Simulation summary

Compound; Symmetry; Case; Functional; Ga-N bond length (most elongated bond of this type) under a shear strain of 0% [Å]; Ga-N bond length (most elongated bond of this type) under a shear strain of 1.4% [Å]; Ga-N bond length (most elongated bond of this type) under a shear strain of 3.5% [Å]; Ga-N bond length (most elongated bond of this type) under a shear strain of 7% [Å]; Ga-N bond length (most elongated bond of this type) under a shear strain of 10.5% [Å]; Ga-N bond length (most elongated bond of this type) under a shear strain of 14% [Å]
hexagonal gallium mononitride; No. 186; wurtzite structure, under a constant hydrostatic pressure of 4 GPa, in shear on (0001) along [1-100], other stresses relaxed, stress and strain counted from the hydrostatic state; DFT (r2SCAN); 1.942; 1.943; 1.943; 1.946; 1.951; 1.958